Calculated properties

Hf<sub>3</sub>Ta<sub>3</sub>W<sub>2</sub>Te<sub>4</sub> [No. 99] by the learned potential PET-MAD, at its own relaxed structure and not DFT's -> mean atomic volume of the MLFF-optimized structure 22.09 Å3/atom, MLFF-predicted E<sub>form</sub> after MLFF relaxation -0.379 eV/atom, MLIP energy above competing phases (MLIP-relaxed structures) 174 meV/atom